According to r2SCAN, KGaAl (P4/nmm) has a magnetization M of 0.0 μ_B/atom.
According to HSE06, Sr2ScPO2 (I4/mmm) has a magnetization M of 0.0 μ_B/atom.